DFT results

alpha-quartz SiO2 (P3221), Zr on Si's site next to interstitial Na, charge 0, spin 1/2, about C1 symmetry; DD-PBE0 on HSE06 geometries (remark: this charge is never the stable one); sum of Na atomic spin populations 0.00 electrons; sum of O atomic spin populations 0.26 electrons; sum of Si atomic spin populations 0.02 electrons; sum of Zr atomic spin populations 0.71 electrons
tetragonal strontium titanium oxide, Na–Sc complex (Na(Sr)–Sc(Ti)), spin-1/2 center with charge -1 and roughly C1 symmetry; DD-PBE0 on HSE06 geometries (remark: this charge is never the stable one; some of the distortion may be the host's own); sum of Na atomic spin populations 0.00 electrons; sum of O atomic spin populations 1.08 electrons; sum of Sc atomic spin populations 0.00 electrons; sum of Sr atomic spin populations -0.01 electrons; sum of Ti atomic spin populations -0.07 electrons